compound	symmetry	theory	shear modulus [GPa]	tensile modulus [GPa]
Cu2CdP8	P-1, No. 2	r²SCAN+rVV10	41	106
InSn2SbO8	C2/m, No. 12	r2SCAN	94	245
Sr2OCl2	Ibam, No. 72	r2SCAN	12	33
cubic double perovskite Ba2MgWO6	-	r2SCAN	82	205